Calculated properties

PBEsol+U predicts that a Lu atom occupying a W lattice site in zinc tungstate in P2/c (substitution level 1/4) has a net magnetic moment of the simulation cell (spin only) of 3 Bohr magnetons and a highest spin moment of any atom of 0.579 Bohr magnetons. vdW-DF2 gives an As atom occupying a S lattice site (next to 1 Sb) in Rb2Ba3Cu2Sb2S10 in P-1 (substitution level 1/20) a net magnetic moment of the simulation cell (spin only) of 0.998 Bohr magnetons and a highest spin moment of any atom of 0.274 Bohr magnetons.